Calculations on a Ti atom (in C4H13N2OTi; bonded to 2 N and O, and to 2 O of the surface) of the adsorbed product of the step O-Ti(NMe2)3* + H2O → O-Ti(NMe2)2(OH)* + HNMe2 (earlier: Ti(NMe2)4 binds at O-H and loses NMe2 as HNMe2) on TiO2(001) (anatase, hydroxylated, terminal OH at 4.7 nm⁻²) (surface concentration Γ = 0.78 nm⁻²) with r2SCAN+rVV10 (remark: the real surface's full reconstruction is left out; the product may have lower forms) yield a length of the shortest titanium–nitrogen bond of 1.88 Å, a largest bonded Ti–N distance of 1.90 Å, a bond length d(Ti-O) of 1.92 Å, a shortest Ti(adsorbate)–O(surface) bond length of 1.89 Å, a longest Ti–O(surf) bond length of 2.26 Å and a height above the topmost non-hydrogen atom of the adsorbate-free surface of 1.5 Å.
Calculations on a surface Ti atom (bonded to 5 N, and to 2 C of the adsorbate; 0.1 Å below the adsorbate-free surface's top heavy atom; one of 2 alike) beside intact adsorbed pyridine on bare TiN(100) (coverage 0.86 per nm²) with r2SCAN+rVV10 yield a length of the shortest titanium–nitrogen bond of 2.06 Å, a largest bonded Ti–N distance of 2.14 Å, a min. Ti-C bond length (C in adsorbate) of 2.68 Å and a length of the longest titanium–carbon bond to the adsorbed species of 2.74 Å.
With r2SCAN+rVV10, we obtain for a Ti atom (bonded to 4 N, and to O of the surface) of intact adsorbed Ti(NMe2)4 on bare a-InGaZnO4 surface (surface concentration Γ = 0.86 nm⁻²) (remark: one small patch, and a learned potential made the glass; at best metastable, as a reacted form is lower) a length of the shortest titanium–nitrogen bond of 1.89 Å, a largest bonded Ti–N distance of 2.20 Å, an adsorbate–surface Ti–O bond length of 2.00 Å and a height above the topmost non-hydrogen atom of the adsorbate-free surface of 1.0 Å.